Li2CdSnS4 in Pmn21, (230) surface; r2SCAN+rVV10; surface energy: 0.43 J/m²